DFT results

[a collision-limit estimate on r2SCAN-D4//PBE0-D3(BJ)] gas-phase reaction TaF5(NH2Me) → TaF5 + MeNH2 (remark: not checked against measurements): common logarithm of an upper bound on the high-pressure-limit rate constant in s⁻¹ at 200 °C = 2.7, common logarithm of an upper bound on the high-pressure-limit rate constant in s⁻¹ at 300 °C = 5.3, common logarithm of an upper bound on the high-pressure-limit rate constant in s⁻¹ at 400 °C = 7.1
[a collision-limit estimate on ωB97M-V//PBE0-D3(BJ)] gas-phase reaction BCl2Br → BClBr + Cl (remark: not checked against measurements): common logarithm of an upper bound on the high-pressure-limit rate constant in s⁻¹ at 200 °C = -38.0, common logarithm of an upper bound on the high-pressure-limit rate constant in s⁻¹ at 300 °C = -28.4, common logarithm of an upper bound on the high-pressure-limit rate constant in s⁻¹ at 400 °C = -21.6
[a collision-limit estimate on r2SCAN-D4//PBE0-D3(BJ)] gas-phase reaction Cr(acac)3 → Cr(acac)2 + acac, acac: acetylacetonato (remark: not checked against measurements): common logarithm of an upper bound on the high-pressure-limit rate constant in s⁻¹ at 200 °C = -16.6, common logarithm of an upper bound on the high-pressure-limit rate constant in s⁻¹ at 300 °C = -9.9, common logarithm of an upper bound on the high-pressure-limit rate constant in s⁻¹ at 400 °C = -5.2
[a collision-limit estimate on CCSD(T)//PBE0-D3(BJ)] gas-phase reaction Y(SMe)3 → Y(SMe)2 + SMe (remark: not checked against measurements): common logarithm of an upper bound on the high-pressure-limit rate constant in s⁻¹ at 200 °C = -22.0, common logarithm of an upper bound on the high-pressure-limit rate constant in s⁻¹ at 300 °C = -14.8, common logarithm of an upper bound on the high-pressure-limit rate constant in s⁻¹ at 400 °C = -9.7
[a collision-limit estimate on PBE0-D3(BJ)] gas-phase reaction WOF4(AsH3) → WOF4 + AsH3 (remark: not checked against measurements; at the collision or kT/h limit): common logarithm of an upper bound on the high-pressure-limit rate constant in s⁻¹ at 400 °C = 13.1
[a collision-limit estimate on ωB97M-V//PBE0-D3(BJ)] gas-phase reaction GeMe3Et → GeMe3 + Et (remark: not checked against measurements): common logarithm of an upper bound on the high-pressure-limit rate constant in s⁻¹ at 200 °C = -15.6, common logarithm of an upper bound on the high-pressure-limit rate constant in s⁻¹ at 300 °C = -9.4, common logarithm of an upper bound on the high-pressure-limit rate constant in s⁻¹ at 400 °C = -5.1
[a collision-limit estimate on ωB97M-V//PBE0-D3(BJ)] gas-phase reaction ZrEt(NMe2)3 → Zr(NMe2)3 + Et (remark: not checked against measurements): common logarithm of an upper bound on the high-pressure-limit rate constant in s⁻¹ at 200 °C = -12.5, common logarithm of an upper bound on the high-pressure-limit rate constant in s⁻¹ at 300 °C = -6.9, common logarithm of an upper bound on the high-pressure-limit rate constant in s⁻¹ at 400 °C = -3.1
[a collision-limit estimate on ωB97M(2)//PBE0-D3(BJ)] the gas-phase reaction MoFCl5 → MoCl5 + F (remark: not checked against measurements): common logarithm of an upper bound on the high-pressure-limit rate constant in s⁻¹ at 200 °C = -12.8, common logarithm of an upper bound on the high-pressure-limit rate constant in s⁻¹ at 300 °C = -7.5, common logarithm of an upper bound on the high-pressure-limit rate constant in s⁻¹ at 400 °C = -3.8
[a collision-limit estimate on ωB97M(2)//PBE0-D3(BJ)] gas-phase reaction SnCl4(PMe3) → SnCl4 + PMe3 (remark: not checked against measurements): common logarithm of an upper bound on the high-pressure-limit rate constant in s⁻¹ at 200 °C = 9.4, common logarithm of an upper bound on the high-pressure-limit rate constant in s⁻¹ at 300 °C = 10.9, common logarithm of an upper bound on the high-pressure-limit rate constant in s⁻¹ at 400 °C = 12.0
[a collision-limit estimate on r2SCAN-D4//PBE0-D3(BJ)] gas-phase reaction [GaCl2Br]2 → 2 GaCl2Br (remark: not checked against measurements): common logarithm of an upper bound on the high-pressure-limit rate constant in s⁻¹ at 200 °C = 8.6, common logarithm of an upper bound on the high-pressure-limit rate constant in s⁻¹ at 300 °C = 10.5, common logarithm of an upper bound on the high-pressure-limit rate constant in s⁻¹ at 400 °C = 11.8
[a collision-limit estimate on ωB97M-V//PBE0-D3(BJ)] gas-phase reaction TaMe5 → TaMe4 + Me (remark: not checked against measurements): common logarithm of an upper bound on the high-pressure-limit rate constant in s⁻¹ at 200 °C = -6.2, common logarithm of an upper bound on the high-pressure-limit rate constant in s⁻¹ at 300 °C = -1.7, common logarithm of an upper bound on the high-pressure-limit rate constant in s⁻¹ at 400 °C = 1.4
[a collision-limit estimate on r2SCAN-D4//PBE0-D3(BJ)] gas-phase reaction WEt6 → WEt5 + Et (remark: not checked against measurements; at the collision or kT/h limit): common logarithm of an upper bound on the high-pressure-limit rate constant in s⁻¹ at 400 °C = 13.1